Simulation summary

With optB88-vdW//rev-vdW-DF2, we obtain for the decomposition of surface-bound OCHCH2CO to surface-bound CHCH2CO and oxygen adatom on Ir(100) (remark: not checked against measurements) an energy change of the surface reaction, each species adsorbed on its own of -0.20 eV.
With RPBE//rev-vdW-DF2, we obtain for the decomposition of surface-bound RhCl(CO)2 to surface-bound Rh(CO)2 and chlorine adatom on Rh(100) (remark: this method puts whole depositions too far uphill) an energy change of the surface reaction, each species adsorbed on its own of -0.42 eV.
With rev-vdW-DF2//r²SCAN+rVV10, we obtain for the reaction O-H* + BCl3 + NMe3 → O-BCl2* + NMe3·HCl (first ligand exchange) on α-cristobalite SiO2(101) with a single-silanol density of 4.9 nm⁻² (1.63 nm² supercell) (remark: not checked against measurements; other bonds change too) a reaction energy from separated reactants to separated products of -1.29 eV, a ΔE (separated reactants → adsorbed products, before desorption) of -2.48 eV and an energy of desorption of the volatile reaction product of 1.19 eV.
Calculations on the reaction Ga(C2H5)2* → GaC2H5* + H* + C2H4(g) (β-hydride elimination; the group's β H atom goes to a surface As atom that is two bonds from its site) at a threefold atom at the trench's edge and the dimer atom that it bears (Ga-H and As-Ga(C2H5)2) on otherwise bare β2(2×4)-reconstructed GaAs(001) surface (2.55 nm² surface cell) with r²SCAN+rVV10 (remark: not checked against measurements; the initial surface has a lower form) yield an energy of reaction to the separated products of 2.16 eV and an E_rxn, adsorbed final state, no desorption of 1.67 eV.
With rev-vdW-DF2, we obtain for the reaction Ti(CH3CH(CH3)O)* → Ti(CH3C(CH3)O)* + H* on Si/Ti-terminated Ti5Si3(0001) (remark: this method puts whole depositions too far uphill; the program warned about an electronic state) an energy change of the surface reaction, each species adsorbed on its own of -1.04 eV.
With r²SCAN+rVV10//rev-vdW-DF2, we obtain for the reaction Zr(CH3)2Cp2* → Zr(CH3)Cp2* + CH3* on Al-terminated D023-ZrAl3(110) (remark: this method puts whole depositions too far uphill) an energy change of the surface reaction, each species adsorbed on its own of -0.68 eV.
Calculations on the reaction CH3* + H* → CH2* + H2(g) (elimination from an adsorbed fragment; the group's H leaves with the other site's H) at two bonded surface atoms (Si-CH3 and C-H) on 4H-SiC(11-20) (rest of the surface covered with H) (1.07 nm² supercell) with RPBE//r²SCAN+rVV10 (remark: not checked against measurements) yield a reaction energy to separated products at the most favourable site found of 2.99 eV.
With RPBE//rev-vdW-DF2, we obtain for the conversion of adsorbed RuF5 and adsorbed hydrogen into adsorbed RuF4 and adsorbed HF on Al/Ru-terminated RuAl(110) (remark: this method puts whole depositions too far uphill) an energy change of the surface reaction, each species adsorbed on its own of 0.09 eV.
Calculations on the surface step SiH4* + F* → SiH3* + HF* on the Si-terminated (112) surface of tetragonal WSi2 with 16.9 pre-adsorbed F per nm² (surface cell area 1.24 nm²) with RPBE//rev-vdW-DF2 (remark: not checked against measurements; the surface itself rearranges; the layer rearranges into a lower form than its reference; the layer rearranges into a higher form than its reference, and a lower one may exist; the layer has a lower arrangement that the search missed; may include a further rebuilding of the surface) yield an energy change of the surface reaction, each species adsorbed on its own of 1.07 eV.
With rev-vdW-DF2, we obtain for dissociation of adsorbed CHNH2 into CHNH* and H* on Si-terminated Mo5Si3(110) (remark: not checked against measurements) an energy change of the surface reaction, each species adsorbed on its own of -0.44 eV.
Calculations on dissociation of adsorbed CH3CH(CH3)NCHCH3 into CH3CH(CH3)NCCH3* and H* on Al-terminated NiAl(100) with RPBE//rev-vdW-DF2 (remark: not checked against measurements) yield an energy change of the surface reaction, each species adsorbed on its own of -0.11 eV.
Calculations on the surface reaction HF* + O* → OH* + F* on the Pt(111) surface with optB88-vdW//rev-vdW-DF2 (remark: not checked against measurements) yield an energy change of the surface reaction, each species adsorbed on its own of 0.49 eV.
With r²SCAN+rVV10//rev-vdW-DF2, we obtain for the surface reaction Al(CH3)3(ads) → Al(CH3)2(ads) + CH3(ads) on Al/Rh-terminated RhAl(110) with preadsorbed Rh at a coverage of 15.8 nm⁻² (surface cell area 1.01 nm²) (remark: this method puts whole depositions too far uphill; a bond is so stretched that an adsorbate may be little more than its pieces; an adsorbed state may be short-lived; it may split as it lands) an energy change of the surface reaction, each species adsorbed on its own of -0.18 eV.
Calculations on dissociation of adsorbed Si3H8 into SiH3SiHSiH3* and H* on Si-terminated NbSi2(10-12) bearing 7.8 CH3O per nm² (surface cell area 1.53 nm²) with optB88-vdW//rev-vdW-DF2 (remark: not checked against measurements; the surface itself rearranges; an adsorbed state may be short-lived; it may split as it lands; the layer rearranges into a higher form than its reference, and a lower one may exist) yield an energy change of the surface reaction, each species adsorbed on its own of 1.10 eV.
Calculations on the reaction C2H5* + H* → C2H6(g) (recombinative desorption) at two neighbouring top atoms (N-C2H5 and N-H) on otherwise H-covered GaN(000-1) (H on three top atoms in four, 1.05 nm² cell) with r²SCAN+rVV10 (remark: not checked against measurements; its electronic state is in doubt) yield an E_rxn, adsorbed final state, no desorption of 3.55 eV and a desorption energy of the volatile product of 0.28 eV.
With r²SCAN on r²SCAN+rVV10 geometries, we obtain for the reaction Si-O + NH3 → Si-NH2 + H-O of one molecule with one Si-O bond in non-crystalline Y2Si2O7 (one representative site: d(Si–O) = 1.64 Å, attacked Si neighbors 4 O, leaving O neighbors 2 Si + 1 Y, ∠Si–O–X = 101°, 121° from this bond) (remark: the same calculation in r2SCAN+rVV10 missed its lab check on reaction energies; a learned potential made the glass; other bonds change too; the search is unsure in glasses with a metal; includes a lasting rearrangement of the glass) an overall reaction energy from the free gas molecule and guest-free glass to the product (negative if downhill) of 1.77 eV.